DFT results

compound	space group	functional	valence-band separation E_v1 − E_v2 [eV]
Tl2UF8	I4/mmm	DFT (r2SCAN)	0.26
tetragonal Cu2InAlSe4	I-42m, No. 121	DFT (r2SCAN)	0.00
tetragonal LiCu3Br4	I-42m, No. 121	DFT (r2SCAN)	0.00
rhombohedral Na2PbGeCl6	R3, No. 146	r²SCAN+rVV10	0.85
orthorhombic magnesium metagermanate (MgGeO3)	Pmma, No. 51	DFT (r2SCAN)	0.61
monoclinic Ba2ZnBiAs	P21/m, No. 11	r²SCAN+rVV10	0.43
hexagonal Cs4Rb2BiAs	P-6m2, No. 187	r²SCAN+rVV10	0.08
orthorhombic K6Te2Se	Immm, No. 71	r²SCAN+rVV10	0.00
orthorhombic LiBaScSe3	Cmcm, No. 63	DFT (r2SCAN)	0.06
monoclinic CsIn5S8	C2/m, No. 12	DFT (r2SCAN)	0.03
triclinic C17H11Br2NO2	P-1, No. 2	r²SCAN+rVV10	0.15
orthorhombic seleninyl fluoride (SeOF2)	Pca21, No. 29	r²SCAN+rVV10	0.34
monoclinic C12H12NO2P	P21, No. 4	r²SCAN+rVV10	0.00
Ag6MgF8	R-3	DFT (r2SCAN)	0.00
monoclinic Cs2K3NpO6	C2/m, No. 12	DFT (r2SCAN)	0.01
monoclinic RbNdW2O8	C2/c, No. 15	DFT (r2SCAN)	0.00
orthorhombic Rb2PdI2Br2	Pmm2, No. 25	r²SCAN+rVV10	0.00
trigonal SnB2O3F2	P31m, No. 157	DFT (r2SCAN)	1.59
triclinic C26H36B10O8	P-1, No. 2	r²SCAN+rVV10	0.18
orthorhombic BaIn2ThCl8	Pmmm, No. 47	r²SCAN+rVV10	0.24
trigonal Rb3Br2Cl	P-3m1, No. 164	r²SCAN+rVV10	0.00
monoclinic Li4BiInO6	C2, No. 5	DFT (r2SCAN)	0.01
monoclinic C18H16N2PtS2	Cc, No. 9	r²SCAN+rVV10	0.00
rhombohedral Sr3CoScO6	R-3c, No. 167	r²SCAN+U	0.16